crystal & space group & system & functional & remark & γ_surf [J m-2] \\
\hline
CaFe2PAs & I4mm & (100) surface, 3.9 Å film & SevenNet-l3i5 (machine-learned potential) & - & 1.35 \\
rock-salt tin monophosphide & - & (001) surface, film thickness 16.8 Å & revPBE & doubtful: it includes the strain energy of another functional's geometry & 0.36 \\